First-principles data

At the DFT (PBEsol) level, rhombohedral FeMnNiPt(11-20) in R3m, no. 160 (slab thickness = 4.0 Å) (remark: not the ground state) shows an average distance from each atom to its closest neighbor of 2.443 Å, a separation of the film's two opposite outermost atomic planes of 2.877 Å and a shortest interatomic distance of 2.249 Å. According to PBE+D3(BJ), a sheet of Bi4SSeTe4 in C2/m (2 layers) has an average distance from each atom to its closest neighbor of 3.029 Å, a separation of the outermost nuclei along the surface normal of 17.15 Å and an average interlayer distance d of 9.920 Å. According to DFT (PBEsol), rhombohedral CoMoNiSi3(11-20) in R3m, no. 160 (slab thickness = 5.7 Å) has an average distance from each atom to its closest neighbor of 2.288 Å, a separation of the film's two opposite outermost atomic planes of 4.009 Å and a shortest interatomic distance of 2.245 Å. At the DFT (PBE) level, a film with its surfaces parallel to the (010) planes of SiZr (ca. 8 Å thick, outermost silicon exchanged for tin) shows an average distance from each atom to its closest neighbor of 2.679 Å, a separation of the outermost nuclei along the surface normal of 6.978 Å and a shortest interatomic distance between a substituted site and the remainder of the film of 2.896 Å. According to DFT (PBEsol), ilmenite O3SnZn(0001) (slab thickness = 18.7 Å) has an average distance from each atom to its closest neighbor of 2.003 Å, a separation of the film's two opposite outermost atomic planes of 16.62 Å and a shortest interatomic distance of 1.886 Å. At the DFT-LDA level, trigonal GaInSb2(11-20) in P3m1, no. 156 (slab thickness = 4.4 Å) shows an average distance from each atom to its closest neighbor of 2.614 Å, a separation of the film's two opposite outermost atomic planes of 2.983 Å and a shortest interatomic distance of 2.572 Å. At the DFT (PBEsol) level, tetragonal Cd2SSe(110) in P4/mmm, no. 123 (slab thickness = 11.1 Å) shows an average distance from each atom to its closest neighbor of 2.690 Å, a separation of the film's two opposite outermost atomic planes of 8.778 Å and a shortest interatomic distance of 2.597 Å. At the PBE+D3(BJ) level, a nanosheet of monoclinic SSeW in Cm, no. 8 (1L) shows an average distance from each atom to its closest neighbor of 2.450 Å, a separation of the outermost nuclei along the surface normal of 3.446 Å, a unit-cell parameter a of 3.221 Å and a b lattice parameter of 16.71 Å. At the DFT (PBEsol) level, orthorhombic Cl4MnNa2(010) in Pbam, no. 55 (slab thickness = 11.7 Å) shows an average distance from each atom to its closest neighbor of 2.545 Å, a separation of the film's two opposite outermost atomic planes of 10.44 Å and a shortest interatomic distance of 2.402 Å. According to DFT (PBEsol), trigonal Pb2SSe(11-20) in P3m1, no. 156 (slab thickness = 8.4 Å) has an average distance from each atom to its closest neighbor of 2.788 Å, a separation of the film's two opposite outermost atomic planes of 6.119 Å and a shortest interatomic distance of 2.738 Å. At the DFT (PBE) level, hexagonal CaEu(11-20) in P-6m2, no. 187 (slab thickness = 9.7 Å) shows an average distance from each atom to its closest neighbor of 3.862 Å, a separation of the film's two opposite outermost atomic planes of 8.104 Å and a shortest interatomic distance of 3.843 Å. According to DFT (PBEsol), a film with its surfaces parallel to the (110) planes of AgNi (ca. 8 Å thick, outermost silver exchanged for lithium) has an average distance from each atom to its closest neighbor of 2.475 Å, a separation of the outermost nuclei along the surface normal of 7.202 Å and a shortest interatomic distance between a substituted site and the remainder of the film of 2.514 Å. At the r2SCAN meta-GGA level, hexagonal Cu3Sn(0001) in P6_3/mmc, no. 194 (slab thickness = 4.2 Å) shows an average distance from each atom to its closest neighbor of 2.587 Å, a separation of the film's two opposite outermost atomic planes of 2.468 Å and a shortest interatomic distance of 2.525 Å. According to DFT (PBEsol), delafossite AgInO2(11-20) (slab thickness = 8.2 Å) has an average distance from each atom to its closest neighbor of 2.063 Å, a separation of the film's two opposite outermost atomic planes of 6.582 Å and a shortest interatomic distance of 2.028 Å. At the DFT (PBEsol) level, monoclinic CoNiSi2(100) in P2_1, no. 4 (slab thickness = 4.4 Å) shows an average distance from each atom to its closest neighbor of 2.267 Å, a separation of the film's two opposite outermost atomic planes of 2.810 Å and a shortest interatomic distance of 2.247 Å. According to r2SCAN meta-GGA, tetragonal AlGaN2(100) in P-4m2, no. 115 (slab thickness = 4.7 Å) has an average distance from each atom to its closest neighbor of 1.843 Å, a separation of the film's two opposite outermost atomic planes of 3.194 Å and a shortest interatomic distance of 1.786 Å.